DFT results

With r²SCAN, we obtain for Ti2TlC MAX phase (r2SCAN-optimized geometry) a ballistic conductance per area (across the (0001) plane) of 0.157 ×10¹⁵ S/m², a ballistic conductance per area (across the (10-10) plane) of 0.445 ×10¹⁵ S/m², a ballistic conductance per area (across the (11-20) plane) of 0.425 ×10¹⁵ S/m² and a ballistic conductance per area (across the (10-11) plane) of 0.439 ×10¹⁵ S/m². With PBEsol on HSE06 geometries, we obtain for a N interstitial (N_i) in wurtzite gallium mononitride in P63mc, No. 186 (charge +2, spin 1/2, about C1 symmetry, nucleus: Ga with 4 N at 1.91 to 1.96 Å, 4.64 Å from the atom with the most spin) (remark: the isotropic part lacks core polarization) an isotropic ⁶⁹Ga hyperfine coupling a of 17.5 MHz and an axial ⁶⁹Ga hyperfine coupling b (A∥ = a + 2b) of 1.81 MHz. Calculations on Mo(CH3C(CH2)(CH3)N)((CH3)3CN) adsorbed on Mo(321) with r²SCAN+rVV10//rev-vdW-DF2 (remark: the same calculation in rev-vdW-DF2 missed its lab check) yield a formation energy (against Mo(s), CH4(g), NH3(g) and H2(g)) of 2.27 eV. With HSE06, we obtain for a C3≡Si• dangling bond near the SiO2/4H-SiC(11-20) interface (0.8 Å from interface 1, 4H-SiC side) (remark: one site in one model; this method failed its lab check) a vertical level above valence band of 4H-SiC (charge 0 to -1) of 3.44 eV, a relaxation energy after the vertical transition (charge 0 to -1) of 0.61 eV, a vertical level above valence band of 4H-SiC (charge -1 to 0) of 2.02 eV, a relaxation energy after the vertical transition (charge -1 to 0) of 0.81 eV and a mass-weighted displacement ΔQ between the charge states (0/-1) of 1.7 amu^½ Å. With RPBE//r²SCAN+rVV10, we obtain for the reaction Ge2H6(g) + Cl* → GeH3* + GeH3Cl(g) (exchange with a surface group; the two bonds swap partners) at a surface Ge atom next to Si on Cl/Si(001)-(2×1) (lateral cell area of 2.36 nm²) (remark: not checked against measurements; a lower path may exist; includes a rearrangement after desorption) an overall barrier (largest rise from any state to a later one, desorption included) of 3.04 eV. Calculations on an In atom (bonded to 5 O; to 6 O without the defect; 2.50 Å from the defect) at an O vacancy holding one H (charge +1; as H on metal; the missing O was bonded to 3 In and 1 Zn; nearest metals Zn at 1.8 Å, In at 2.2 Å, In at 2.3 Å, In at 2.5 Å and In at 3.6 Å) in a-In–Ga–Zn–O with cation ratio In:Ga:Zn = 5:1:3 with r²SCAN (remark: such values missed their lab check, which had only other elements; a learned potential made the glass) yield a quadrupole coupling C_Q of ¹¹⁵In of 182 MHz and a field-gradient asymmetry η of 0.61. With r²SCAN + Landauer transport, we obtain for the CsCl-type NiAl(110) / N (12.1 atoms/nm²) / CsCl-type NiAl(110) stack (bottom layer named first, in-plane close-packed directions parallel) (remark: this method missed its lab check on sharp joins of pure metals; an idealized interface; it has moments that may be an artifact; a lower structure may exist) a specific resistance of 3.47 fΩ m², a mean electron reflection probability of 78.1 % and a Landauer conductance per area of 0.2248 ×10¹⁵ S/m². Calculations on gaseous WS2⁺ (cation of: tungsten disulfide) with ωB97M-V//ωB97X-D3(BJ) yield a ground-state spin multiplicity of 2. With CCSD(T)//ωB97X-D3(BJ), we obtain for the gas-phase electron-impact dissociative ionization e + BF2(OH) → BF(OH)⁺ + F + 2e (remark: not checked against measurements) a thermochemical threshold energy at 0 K of 14.89 eV. With rev-vdW-DF2//r²SCAN+rVV10, we obtain for the rearranged, fluorinated (110) surface of rutile TiO2 with terminal and bridging fluorine, after adsorbing 5.2 molecules of HF per square nanometer (A = 1.15 nm² per surface cell) (remark: a rebuilt layer, which a real surface needn't reach; sensitive to the slab's thickness) a shift of the vacuum level from the unmodified surface (against the potential deep in the slab) of -0.06 eV. Calculations on adsorbed CH3CCH3 on W(110) with rev-vdW-DF2 yield a net Bader charge on the adsorbate of -0.80 e, a work function change on adsorption (one adsorbate per 1.14 nm²) of -0.73 eV and a highest harmonic wavenumber of the adsorbate of 2992 cm-1. With transition-state theory on r²SCAN+rVV10 (no better than guessing on published processes), we obtain for the initial uptake of bis(ethylcyclopentadienyl)ruthenium after the inhibitor methoxytrimethylsilane (100 Pa; a full layer wherever it stays) on adsorbate-free Ru(0001) against non-crystalline Si3N4 with 4.3 NH2 and 4.3 NH per square nanometre (p_precursor = 10 Pa) (remark: this method missed its lab check on sticking probabilities; first steps on ideal surfaces, not a film's selectivity; one patch of a glass that a learned potential made; the slab has a lower form; this approach missed its lab check on selectivity; uptake on Ru(0001) is rough; uptake on Si3N4 is rough) a log10 of the uptake rate on Ru(0001) over that on Si3N4 (150 °C) of 13.7, a log10 of the uptake rate on Ru(0001) over that on Si3N4 (250 °C) of 11.1 and a log10 of the uptake rate on Ru(0001) over that on Si3N4 (350 °C) of 9.3. Calculations on interstitial F in amorphous In-Zn-O with an In/Zn atomic ratio of 1/2 (fluoride site in the -1 state, F bound to 2 In (2.16, 2.23 Å), E_F at the CB edge, ref. ½F2) with HISS (remark: a learned potential made the glass; not checked against measurements; one site in one model) yield a formation energy (charge -1) of -3.77 eV. With LAK ΔSCF on r²SCAN geometries, we obtain for a Ta atom (bonded to 6 N at 2.17 to 2.27 Å and 1 Ta at 2.71 Å; 2.3 Å into the electrode from the electrode's outer plane) in a stack of amorphous Al2O3 between TaN(001) electrodes with 4.8 more O per nm² (remark: atoms' shifts narrowly missed their lab check; one small model of the interface; the stack has a lower, rebuilt form) a difference of the Ta 4f binding energy from that of gaseous TaF5 (the solid's counted from the Fermi level, and the gas's from the vacuum level) of -12.00 eV and a core-level Ta 4f binding-energy shift (relative to the mean line inside the electrode) of -0.36 eV. With r²SCAN+rVV10, we obtain for wurtzite GaN doped with 16.7% Sc on the cation sites ((0001) film, +3% epitaxial strain, one Ga40Sc8N48 SQS supercell) a volume per cation site of 24.41 Å³, a c/a ratio of 1.524, a mean internal parameter u of 0.3909 and a mean in-plane stress (positive if tensile) of 10.0 GPa. With PBEsol ΔSCF on HSE06 geometries, we obtain for a Si atom (bonded to 4 N at 1.67 to 1.90 Å; 3.3 Å from the defect's centre; 0.4 Å into the amorphous Si3N4 from the interface at the N face (000-1) of Al0.25Ga0.75N) at an N vacancy (charge +1; 1.4 Å into the amorphous Si3N4 from the interface at the N face (000-1) of Al0.25Ga0.75N) in a stack of Si3N4/Al0.25Ga0.75N (polar faces) (remark: atoms' shifts narrowly missed their lab check; one small model of the interface; atoms move off their sites; the frozen core made Si's shifts 12% too large in test molecules) a core-level Si 2p binding-energy shift (relative to the mean line inside the amorphous Si3N4 without the defect) of 0.17 eV, an initial-state part of the Si 2p shift (relative to the mean line inside the amorphous Si3N4 without the defect) of 0.29 eV and a final-state (screening) part of the Si 2p shift (relative to the mean line inside the amorphous Si3N4 without the defect) of -0.12 eV. With r²SCAN+rVV10, we obtain for the band of the wag of SiH2 bonded to two Si (one mode per cell) at the reacting site after the step Si2H6(g) → Si2H5* + H* (at an adatom and the nearest rest atom (bare Si and bare Si)) on clean Si(111)-2×2 with adatoms (1.5 nm² cell) (remark: the product may have lower forms) a harmonic wavenumber of 692 cm-1 and a harmonic wavenumber with D in place of H of 536 cm-1. Calculations on Bi incorporated on the Si sublattice (Bi_Si) in α-quartz silicon(IV) oxide (overall spin moment 1 μB when the defect charge is 0, 0 μB when it is -1) with DD-r²SCAN (remark: such values missed their lab check) yield a relaxation energy (charge 0, from the geometry of charge -1) of 1.48 eV and a relaxation energy (charge -1, from the geometry of charge 0) of 1.54 eV. Calculations on Si-doped antipolar orthorhombic Pbca Hf0.5Zr0.5O2 with 6.25% of the cation sites occupied by Si (coherent with the (001) plane of the polar phase at 0% biaxial strain, in its own most stable orientation, one SQS supercell (Hf15Zr15Si2O64)) with LDA (remark: not checked against measurements) yield a shortest edge of the pseudocubic cell of 4.972 Å, a middle edge of the pseudocubic cell of 4.979 Å and a longest edge of the pseudocubic cell of 5.227 Å. With r²SCAN with semicore states, we obtain for an O atom (bonded to 2 In and 2 Zn at 1.95 to 2.20 Å) in amorphous In-Zn-O with In:Zn = 1:3 (pristine structure from quench run 1) (remark: such values missed their lab check; a learned potential made the glass) a quadrupole coupling C_Q of ¹⁷O of 2.84 MHz. Calculations on C incorporated on the S sublattice (C_S) in zincblende cadmium monosulfide in F-43m, No. 216 with HSE06 yield a zero phonon line (hole capture at charge -1) of 1.18 eV, a relaxation energy (hole capture at charge -1) of 0.47 eV, a mean phonon energy (hole capture at charge -1) of 23 meV, a lower bound on the Huang Rhys factor (hole capture at charge -1) of 20.2, a classical barrier to nonradiative capture (hole capture at charge -1) of 0.27 eV and an emission peak if radiative (hole capture at charge -1) of 0.71 eV. With a collision-limit estimate on ωB97M(2)//PBE0-D3(BJ), we obtain for the gas-phase reaction [Ga(OEt)]2 → 2 Ga(OEt) (remark: not checked against measurements) a log10 of an upper bound on the high-pressure rate constant in s⁻¹ (200 °C) of 5.3, a log10 of an upper bound on the high-pressure rate constant in s⁻¹ (300 °C) of 7.7 and a log10 of an upper bound on the high-pressure rate constant in s⁻¹ (400 °C) of 9.3. With rev-vdW-DF2, we obtain for the reaction Ni(EtCp)2* → Ni(EtCp)* + (EtCp)* on Ni/Si-terminated NiSi(111) (remark: this method puts whole depositions too far uphill) a reaction energy (each species adsorbed separately) of -2.84 eV. With CCSD(T)//ωB97X-D3(BJ), we obtain for the gas-phase dissociative electron attachment e⁻ + NEtMe2 → (CH3)2NCHCH3⁻ + H (parent molecule: ethyldimethylamine) (remark: not checked against measurements) a thermochemical threshold energy at 0 K of 4.12 eV. Calculations on elemental rhodium (Rh) in Fm-3m, No. 225 (under (001)[100] shear, all other stress components relaxed) with r²SCAN yield a true shear stress (at 15.8% shear strain) of 18.2 GPa and a true shear stress (at 17.5% shear strain) of 16.9 GPa. Calculations on an isolated neutral Ar–Ba atom pair (interaction energy as a fraction of the bare internuclear repulsion, lowest state identified) with scalar-relativistic r²SCAN (remark: not checked against measurements) yield a screening function (3.25 Å apart) of 3.74e-05, a screening function (3.5 Å apart) of 2.95e-05, a screening function (3.75 Å apart) of 2.43e-05 and a screening function (4 Å apart) of 1.83e-05. With r²SCAN-D4//ωB97X-D3(BJ), we obtain for the gas-phase ligand exchange Ru(EtCp)2 + AlCl3 → Ru(EtCp)Cl + Al(EtCp)Cl2 (remark: not checked against measurements) a reaction enthalpy at 298 K of 228.1 kJ/mol. With RPBE on rescaled rev-vdW-DF2 geometries, we obtain for Al in place of one Si atom 0.4 Å below the Sc-terminated ScSi(010) surface (axes c < a < b) (remark: the same calculation in rev-vdW-DF2 missed its lab check on pure metals; run without spin, though it may be magnetic; reference state: run without spin, though it may be magnetic) a segregation energy (from the like site 5.4 Å deep, negative if this site is favored) of -0.23 eV. Calculations on one Ar atom on free-standing monolayer 1H-MoS2 with one Mo vacancy with RPBE-D3(0) on r²SCAN+rVV10 geometries (remark: r2SCAN+rVV10 missed its lab check on the few such cases measured) yield an adsorption energy (in its physisorption well, negative if bound) of -0.084 eV. With transition-state theory on r²SCAN+rVV10, we obtain for bis(cyclopentadienyl)ruthenium adsorbed on a full inhibitor layer of acetylacetone (enol) (bound by Hacac → C5H7O2* + ½ H2; 3.4 per nm²) on clean (100) surface of TiN (slab cell with a surface area of 1.78 nm²) (remark: not checked against measurements; with estimated vibrations) a Arrhenius activation energy of molecular desorption (250 °C) of 0.47 eV, a log10 of the prefactor of molecular desorption in s⁻¹ (250 °C) of 16.3, a log10 of the rate constant of molecular desorption in s⁻¹ (150 °C) of 10.7, a log10 of the rate constant of molecular desorption in s⁻¹ (250 °C) of 11.8 and a log10 of the rate constant of molecular desorption in s⁻¹ (350 °C) of 12.5. With r²SCAN+rVV10//rev-vdW-DF2, we obtain for solid Rh(C6H8)(C5H4Me) (C6H8 has SMILES C1=CCCC=C1) (molecular crystal, space group P21/c, Z = 4 in the primitive cell, hypothetical structure based on the Ir analogue) (remark: the same calculation in rev-vdW-DF2 missed its lab check on differences between like compounds) a static sublimation energy (no vibrations) of 106.0 kJ/mol and a sublimation enthalpy at 298 K (estimated as the static energy minus 2RT) of 101.0 kJ/mol. Calculations on the reaction [C4H7O2]* + MoCl5 → Cl* + [C4H7O2]MoCl4 at a full inhibitor layer of butanoic acid (bound by nPrCOOH + NH2* → C4H7O2* + NH3; 4.3 per nm²), less one molecule per cell, on amorphous Si3N4 with 4.3 NH2 and 4.3 NH per nm² (1.16 nm² cell) with rev-vdW-DF2//r²SCAN+rVV10 (remark: not checked against measurements; its edge-sharing tetrahedra may be unusually reactive; one patch of a glass that a learned potential made; the separated products may be too high; the slab has a lower form) yield a reaction energy (from the separated reactants to the separated products) of 0.09 eV.